Computed values

Cs$_2$GeSb$_2$ (C2/c), Sn-on-Ge substitution, 1 out of 6
functional: vdW-DF
remark: doubtful: it includes the strain energy of another functional's geometry
energy of substitution: -0.17 eV